r2SCAN+rVV10 gives B1 lanthanum bismuthide a theoretical density of 7.94 g/cm³, an energy relative to competing phases of -249 meV per atom, an atomization energy per atom of 4.69 eV atom⁻¹ and a density of states at the Fermi level of 0.08 per eV per atom. r2SCAN predicts that Pt$_6$CaB$_4$ (P$\bar{3}$m1) has a theoretical density of 12.23 g/cm³, an energy relative to competing phases of 84 meV per atom, an atomization energy per atom of 5.99 eV atom⁻¹ and a density of states at the Fermi level of 0.28 per eV per atom. r2SCAN+rVV10 predicts that lithium orthothioborate (Pnma) has a theoretical density of 1.71 g/cm³, an energy relative to competing phases of 8 meV per atom and an atomization energy per atom of 4.08 eV atom⁻¹. r2SCAN gives Zr8C4N3 (C2/m) a theoretical density of 6.73 g/cm³, an energy relative to competing phases of 21 meV per atom, an atomization energy per atom of 7.41 eV atom⁻¹ and a density of states at the Fermi level of 0.24 per eV per atom. r2SCAN+rVV10 gives gold(III) phosphate (C2/c) a theoretical density of 6.00 g/cm³, an energy relative to competing phases of -116 meV per atom and an atomization energy per atom of 4.58 eV atom⁻¹. r2SCAN gives La$_4$SiO$_2$ (I4/mmm) a theoretical density of 6.69 g/cm³, an energy relative to competing phases of 125 meV per atom, an atomization energy per atom of 5.61 eV atom⁻¹ and a density of states at the Fermi level of 0.43 per eV per atom. r2SCAN+rVV10 predicts that Na2GeO3 (Cmc21) has a theoretical density of 3.40 g/cm³, an energy relative to competing phases of -52 meV per atom and an atomization energy per atom of 4.46 eV atom⁻¹. As measured, it has a density of 3.31 g/cm³ (295 K). r2SCAN+rVV10 gives Ge2Te3 (R-3m) a theoretical density of 6.34 g/cm³, an energy relative to competing phases of 47 meV per atom, an atomization energy per atom of 3.12 eV atom⁻¹ and a density of states at the Fermi level of 0.53 per eV per atom. r2SCAN+rVV10 gives LiBiSn3Te5 (R3m) a theoretical density of 6.46 g/cm³, an energy relative to competing phases of 11 meV per atom and an atomization energy per atom of 3.11 eV atom⁻¹. r2SCAN predicts that ScCoC2 (P4/nmm) has a theoretical density of 5.31 g/cm³, an energy relative to competing phases of 9 meV per atom, an atomization energy per atom of 6.34 eV atom⁻¹ and a density of states at the Fermi level of 0.11 per eV per atom. r2SCAN gives Be$_3$ZnSi$_4$N$_8$ (P1) (treated as non-magnetic) a theoretical density of 3.72 g/cm³ and an atomization energy per atom of 5.62 eV atom⁻¹. rev-vdW-DF2 predicts that tin(IV) selenide (P2$_1$/c) has a theoretical density of 5.06 g/cm³ and an energy relative to competing phases of 78 meV per atom. Experiment gives SnSe2 (trigonal, P-3m1) a density of 6.01 g/cm³.